DFT results

charge-compensated Cr-doped tetragonal ZrO<sub>2</sub> (P42/nmc) with Cr on 12.5% of cation sites and vacancies on 3.12% of O sites, stress-free, one quasi-random Zr28Cr4O62 cell | DFT-PBEsol (remark: the same calculation in r2SCAN+rVV10 missed its lab check; the tetragonal cell is distorted, and is tetragonal only on average) | energy relative to the polar Pca21 phase -19.5 meV per formula unit
tetragonal polymorph of ZrO<sub>2</sub> (P42/nmc) with titanium replacing 18.8% of the host cations, stress-free, one quasi-random Zr26Ti6O64 cell | HSE06 on r2SCAN+rVV10 geometries (remark: the same calculation in r2SCAN+rVV10 missed its lab check; the tetragonal cell is distorted, and is tetragonal only on average) | energy relative to the polar Pca21 phase -6.1 meV per formula unit
antipolar Pbca phase of Hf<sub>0.5</sub>Zr<sub>0.5</sub>O<sub>2</sub> with 12.5% of the cations replaced by Gd, another 6.25% by Si and 3.12% of the O atoms removed for charge compensation, stress-free, one quasi-random Hf13Zr13Gd4Si2O62 cell | DFT-r2SCAN (remark: not checked against measurements; a more distorted form of the stress-free polar phase is lower) | energy relative to the polar Pca21 phase 13.5 meV per formula unit
monoclinic (P21/c) ZrO2 with Y on 12.5% of the cation sites and Nb on 12.5% of the cation sites, stress-free, one quasi-random Zr24Y4Nb4O64 cell | r2SCAN+rVV10 (remark: not checked against measurements) | energy relative to the polar Pca21 phase -15.8 meV per formula unit
antipolar orthorhombic (Pbca) HfO2 with Si on 3.12% of the cation sites and uncompensated vacancies on 3.12% of the O sites, stress-free, one quasi-random Hf31SiO62 cell | r2SCAN+rVV10 (remark: not checked against measurements) | energy relative to the polar Pca21 phase -26.3 meV per formula unit
HfO<sub>2</sub> + 50 at.% Zr (cation basis), orthorhombic Pbca, antipolar, stress-free, one quasi-random Hf16Zr16O64 cell | r2SCAN+rVV10 (remark: not checked against measurements) | energy relative to the polar Pca21 phase -16.8 meV per formula unit
centrosymmetric orthorhombic (Pbcn) Hf<sub>0.5</sub>Zr<sub>0.5</sub>O<sub>2</sub> with Lu dopants on 6.25% and Ta dopants on 6.25% of the metal sites, stress-free, one quasi-random Hf14Zr14Lu2Ta2O64 cell | HSE06 on r2SCAN+rVV10 geometries (remark: not checked against measurements) | energy relative to the polar Pca21 phase 9.9 meV per formula unit
lutetium-doped o-Hf<sub>0.5</sub>Zr<sub>0.5</sub>O<sub>2</sub> (Pbcn), dopant content 6.25% of cation sites, compensating oxygen-vacancy content 1.56% of oxygen sites, stress-free, one quasi-random Hf15Zr15Lu2O63 cell | DFT-PBEsol (remark: not checked against measurements) | energy relative to the polar Pca21 phase 110.7 meV per formula unit